DFT results

With r²SCAN, we obtain for trigonal RuBiYO6 (P-31c) a site moments (Bi) of -0.03 μB, a site moments (Ru) of 1.27 μB and a site moments (O) of 0.06 μB.